hybrid DFT (HSE06) gives Pb3Be3S2Se4 (Cm) (-0.75% uniaxial strain along [010]) an energy at which optical absorption first reaches 10 per micrometre of 2.499 eV, an index of refraction n for 193 nm light of 2.017 and an extinction coefficient κ (λ = 193 nm) of 2.021.

r²SCAN+D3(BJ) predicts that SiSSe (No. 14) (uniaxially strained by +2% along [001], zero transverse strain) has an energy at which optical absorption first reaches 10 per micrometre of 3.795 eV, a 589 nm reflectivity of 17.66 %, an index of refraction n for 589 nm light of 2.450, an extinction coefficient κ (λ = 589 nm) of 0.000, an index of refraction n for 193 nm light of 2.469 and an extinction coefficient κ (λ = 193 nm) of 1.541.

hybrid DFT (HSE06) gives BaAgAlF6 (No. 149) an energy at which optical absorption first reaches 10 per micrometre of 8.294 eV, a 589 nm reflectivity of 3.168 %, an index of refraction n for 589 nm light of 1.433, an extinction coefficient κ (λ = 589 nm) of 0.000, an index of refraction n for 193 nm light of 1.537 and an extinction coefficient κ (λ = 193 nm) of 0.015.

hybrid DFT (HSE06) gives CaTiP2O8 (No. 12) ((100) plane strained biaxially by +3.6%, remaining dimensions unchanged) an energy at which optical absorption first reaches 10 per micrometre of 4.525 eV, a 589 nm reflectivity of 8.417 %, an index of refraction n for 589 nm light of 1.817, an extinction coefficient κ (λ = 589 nm) of 0.000, an index of refraction n for 193 nm light of 1.785 and an extinction coefficient κ (λ = 193 nm) of 0.530.

HSE06+D3(BJ) gives ZnSeO4 (No. 88) (uniaxially strained by +1.5% along [100], zero transverse strain) an energy at which optical absorption first reaches 10 per micrometre of 5.447 eV, a 589 nm reflectivity of 9.330 %, an index of refraction n for 589 nm light of 1.880, an extinction coefficient κ (λ = 589 nm) of 0.000, an index of refraction n for 193 nm light of 2.196 and an extinction coefficient κ (λ = 193 nm) of 0.375.

hybrid DFT (HSE06) gives MoPF6 (No. 148) an energy at which optical absorption first reaches 10 per micrometre of 4.070 eV, a 589 nm reflectivity of 8.592 %, an index of refraction n for 589 nm light of 1.829, an extinction coefficient κ (λ = 589 nm) of 0.000, an index of refraction n for 193 nm light of 1.564 and an extinction coefficient κ (λ = 193 nm) of 0.732.

DFT (r2SCAN) predicts that CuAsN2 (No. 43) (I-4 atomic arrangement) has an energy at which optical absorption first reaches 10 per micrometre of 2.046 eV, a 589 nm reflectivity of 29.99 %, an index of refraction n for 589 nm light of 3.330, an extinction coefficient κ (λ = 589 nm) of 0.526, an index of refraction n for 193 nm light of 2.244 and an extinction coefficient κ (λ = 193 nm) of 1.407.

DFT (r2SCAN) predicts that Cs3MoO8 (I-42m) has an energy at which optical absorption first reaches 10 per micrometre of 4.463 eV, a 589 nm reflectivity of 9.110 %, an index of refraction n for 589 nm light of 1.865, an extinction coefficient κ (λ = 589 nm) of 0.000, an index of refraction n for 193 nm light of 2.017 and an extinction coefficient κ (λ = 193 nm) of 0.732.

rev-vdW-DF2 gives ScCl3 (No. 59) an energy at which optical absorption first reaches 10 per micrometre of 3.265 eV, a 589 nm reflectivity of 13.71 %, an index of refraction n for 589 nm light of 2.176, an extinction coefficient κ (λ = 589 nm) of 0.000, an index of refraction n for 193 nm light of 1.369 and an extinction coefficient κ (λ = 193 nm) of 1.139.

hybrid DFT (HSE06) predicts that Sr2ZrSnO6 (P4/mmm) has an energy at which optical absorption first reaches 10 per micrometre of 6.158 eV, a 589 nm reflectivity of 9.769 %, an index of refraction n for 589 nm light of 1.909, an extinction coefficient κ (λ = 589 nm) of 0.000, an index of refraction n for 193 nm light of 2.474 and an extinction coefficient κ (λ = 193 nm) of 0.263.

HSE12s predicts that Mg2SiO4 (P-3m1) (-0.75% uniaxial strain along [1-100]) has an energy at which optical absorption first reaches 10 per micrometre of 8.132 eV, a 589 nm reflectivity of 5.188 %, an index of refraction n for 589 nm light of 1.590, an extinction coefficient κ (λ = 589 nm) of 0.000, an index of refraction n for 193 nm light of 1.722 and an extinction coefficient κ (λ = 193 nm) of 0.000. In the lab, unstrained Mg2SiO4 (olivine) shows a refractive index of 1.651 (at 589 nm, mean index).

rVV10 predicts that C3H3BrO2 (No. 36) (at 1 GPa) has an energy at which optical absorption first reaches 10 per micrometre of 2.716 eV, a 589 nm reflectivity of 15.09 %, an index of refraction n for 589 nm light of 2.271, an extinction coefficient κ (λ = 589 nm) of 0.000, an index of refraction n for 193 nm light of 1.625 and an extinction coefficient κ (λ = 193 nm) of 0.358.

mTASK predicts that CsAgCdTe2 (No. 119) has an energy at which optical absorption first reaches 10 per micrometre of 3.561 eV, a 589 nm reflectivity of 17.29 %, an index of refraction n for 589 nm light of 2.423, an extinction coefficient κ (λ = 589 nm) of 0.001, an index of refraction n for 193 nm light of 2.385 and an extinction coefficient κ (λ = 193 nm) of 1.867.

hybrid DFT (HSE06) predicts that NaYSSe (No. 160) (+1.5% shear, axes [0001] and [1-100]) has an energy at which optical absorption first reaches 10 per micrometre of 3.947 eV, a 589 nm reflectivity of 16.36 %, an index of refraction n for 589 nm light of 2.359, an extinction coefficient κ (λ = 589 nm) of 0.000, an index of refraction n for 193 nm light of 2.594 and an extinction coefficient κ (λ = 193 nm) of 1.145.

DFT-PBEsol predicts that Ta2O5 (No. 12) (+4.5% shear, axes [001] and [010]) has an energy at which optical absorption first reaches 10 per micrometre of 3.737 eV, a 589 nm reflectivity of 13.01 %, an index of refraction n for 589 nm light of 2.128, an extinction coefficient κ (λ = 589 nm) of 0.000, an index of refraction n for 193 nm light of 1.917 and an extinction coefficient κ (λ = 193 nm) of 1.258. Experiment gives unstrained Ta2O5 (phase not stated) a refractive index of 2.27 (at 488 nm).

hybrid DFT (HSE06) gives SrAsH (R3m) (+1.5% biaxial strain in the (0001) plane) an energy at which optical absorption first reaches 10 per micrometre of 2.594 eV, a 589 nm reflectivity of 22.24 %, an index of refraction n for 589 nm light of 2.785, an extinction coefficient κ (λ = 589 nm) of 0.001, an index of refraction n for 193 nm light of 2.293 and an extinction coefficient κ (λ = 193 nm) of 1.558.

rev-vdW-DF2 gives ScHSSe (No. 36) (+2% biaxial strain parallel to (010)) an energy at which optical absorption first reaches 10 per micrometre of 2.061 eV, a 589 nm reflectivity of 29.28 %, an index of refraction n for 589 nm light of 3.269, an extinction coefficient κ (λ = 589 nm) of 0.513, an index of refraction n for 193 nm light of 1.859 and an extinction coefficient κ (λ = 193 nm) of 1.280.

v2-sregTM predicts that Sr2Y2O5 (No. 123) has an energy at which optical absorption first reaches 10 per micrometre of 4.091 eV, a 589 nm reflectivity of 12.77 %, an index of refraction n for 589 nm light of 2.112, an extinction coefficient κ (λ = 589 nm) of 0.000, an index of refraction n for 193 nm light of 1.859 and an extinction coefficient κ (λ = 193 nm) of 1.133.

DFT (r2SCAN) gives Fr2NaLiSe2 (No. 115) an energy at which optical absorption first reaches 10 per micrometre of 3.554 eV, a 589 nm reflectivity of 14.62 %, an index of refraction n for 589 nm light of 2.238, an extinction coefficient κ (λ = 589 nm) of 0.000, an index of refraction n for 193 nm light of 1.572 and an extinction coefficient κ (λ = 193 nm) of 1.276.

B1WC predicts that SiC (No. 156) (uniaxially strained by +2% along [1-100], zero transverse strain) has an energy at which optical absorption first reaches 10 per micrometre of 5.621 eV, a 589 nm reflectivity of 19.20 %, an index of refraction n for 589 nm light of 2.560, an extinction coefficient κ (λ = 589 nm) of 0.000, an index of refraction n for 193 nm light of 3.849 and an extinction coefficient κ (λ = 193 nm) of 0.653. Experiment gives unstrained SiC (wurtzite, P63mc) a refractive index of 2.648 (at 589.5 nm).

r²SCANh gives SrCa2WN4 (Pmn21) an energy at which optical absorption first reaches 10 per micrometre of 4.205 eV, a 589 nm reflectivity of 15.57 %, an index of refraction n for 589 nm light of 2.303, an extinction coefficient κ (λ = 589 nm) of 0.000, an index of refraction n for 193 nm light of 2.163 and an extinction coefficient κ (λ = 193 nm) of 1.135.

DFT-PBEsol gives orthorhombic CaZrO3 (No. 62) (+1.6% [010] uniaxial strain) an energy at which optical absorption first reaches 10 per micrometre of 4.377 eV, a 589 nm reflectivity of 15.05 %, an index of refraction n for 589 nm light of 2.268, an extinction coefficient κ (λ = 589 nm) of 0.000, an index of refraction n for 193 nm light of 2.033 and an extinction coefficient κ (λ = 193 nm) of 1.503. Experiment gives unstrained CaZrO3 (orthorhombic perovskite, Pnma) a refractive index of 2.06 (at 589 nm, greatest principal value).

DFT-PBEsol gives AgYF4 (No. 123) (cell parameters taken from AgSbF4) an energy at which optical absorption first reaches 10 per micrometre of 5.532 eV, a 589 nm reflectivity of 6.260 %, an index of refraction n for 589 nm light of 1.667, an extinction coefficient κ (λ = 589 nm) of 0.000, an index of refraction n for 193 nm light of 1.880 and an extinction coefficient κ (λ = 193 nm) of 0.281.

DFT (r2SCAN) predicts that Sc4P2SbAsO16 (No. 71) (-2.4% [010] uniaxial strain) has an energy at which optical absorption first reaches 10 per micrometre of 5.130 eV, a 589 nm reflectivity of 12.84 %, an index of refraction n for 589 nm light of 2.117, an extinction coefficient κ (λ = 589 nm) of 0.007, an index of refraction n for 193 nm light of 2.312 and an extinction coefficient κ (λ = 193 nm) of 0.779.